Within HSE, trigonal Ti5Cu3Al2 in P3m1, #156 is found to have a density of states within about 0.4 eV of the Fermi level of 0.522 states/eV per atom. Within LDA, a neutral N interstitial in Zr5Sb3P in P63/mcm (36-atom cell) is found to have a density of states within about 0.4 eV of the Fermi level of 0.550 states/eV per atom. Within N12, a neutral copper-on-aluminum antisite (Cu_Al) in tetragonal Mo5CuAl2 in P-4m2, #115 (32-atom cell) is found to have a density of states within about 0.4 eV of the Fermi level of 0.665 states/eV per atom. A neutral germanium-on-palladium antisite (Ge_Pd) (4-fold site) in tetragonal CaPd2GeSi in P4/nmm, #129 (40-atom cell) was studied in optB88-vdW, where its density of states within about 0.4 eV of the Fermi level equals 0.437 states/eV per atom. Within r2SCAN+SOC, NiAu3 in P4/mmm (remark: doubtful: the average over energy may be far from the value at the Fermi level itself, and can even change the other way) is found to have a density of states within about 0.4 eV of the Fermi level of 0.848 states/eV per atom. triclinic TaNb4VC3 in P1, #1 was studied in r2SCAN+D3(BJ)-ATM, where its density of states within about 0.4 eV of the Fermi level equals 0.406 states/eV per atom. monoclinic FeCoB2 in P21/c, #14 was studied in GGA-PBEsol, where its density of states within about 0.4 eV of the Fermi level equals 0.709 states/eV per atom, its spin polarisation near the Fermi level equals -43.32 % and its largest spin moment on one atom equals 0.948 μB. A neutral tungsten-on-germanium antisite (W_Ge) in cubic WRuGe2 in Fm-3m, #225 (32-atom cell) was studied in r²SCAN, where its density of states within about 0.4 eV of the Fermi level equals 0.900 states/eV per atom. Within WC, tetragonal MgAg2Zn in P4/mmm, #123 is found to have a density of states within about 0.4 eV of the Fermi level of 0.247 states/eV per atom. Co substituting for Ru in Ti4RuNi3 in P4/mmm (1 in 4) was studied in r²SCAN, where its density of states within about 0.4 eV of the Fermi level equals 1.160 states/eV per atom. A substitutional molybdenum impurity at the chromium site (Mo_Cr) in tetragonal Cu4CrSe4 in I-42m, #121 (1 in 4) was studied in GGA-PBEsol, where its density of states within about 0.4 eV of the Fermi level equals 0.451 states/eV per atom, its spin polarisation near the Fermi level equals 78.07 %, its net spin moment of the cell equals 8 μB and its largest spin moment on one atom equals 2.622 μB. La2AuAl7 in P4mm was studied in optB88-vdW, where its density of states within about 0.4 eV of the Fermi level equals 0.404 states/eV per atom. Au in Im-3m was studied in optPBE-vdW, where its density of states within about 0.4 eV of the Fermi level equals 0.291 states/eV per atom. Within HSE, a substitutional tantalum impurity at the niobium site (Ta_Nb) (site 2 of 2) in monoclinic Ti5Nb3CN7 in Cm, #8 (1 in 6) is found to have a density of states within about 0.4 eV of the Fermi level of 0.299 states/eV per atom. monoclinic Pt3TeS2Se3 in Cm, #8 was studied in r2SCAN+D3(BJ), where its density of states within about 0.4 eV of the Fermi level equals 0.196 states/eV per atom. Within GGA-PBEsol, cubic CoNi3Mn4 in Im-3m, #229 is found to have a density of states within about 0.4 eV of the Fermi level of 0.734 states/eV per atom, a spin polarisation near the Fermi level of -2.53 % and a largest spin moment on one atom of 3.366 μB.